amorphous SiO2 with 4.1×10¹⁴ OH/cm², tetrakis(dimethylamido)hafnium adsorbed on a full inhibitor layer of methanesulfonic acid (bound by MeSO3H + OH* → CH3SO3* + H2O; 3.4 per nm²), simulation cell cross-section 1.45 nm² by transition-state theory on optB88-vdW//r²SCAN+rVV10 (remark: not checked against measurements; one patch of a glass that a learned potential made; the adsorbed precursor has a lower state, perhaps behind a barrier; the slab has a lower form; with estimated vibrations) → log10 k_des (k_des in s⁻¹) for desorption of the intact molecule at 150 °C 10.3, log10 k_des (k_des in s⁻¹) for desorption of the intact molecule at 250 °C 12.5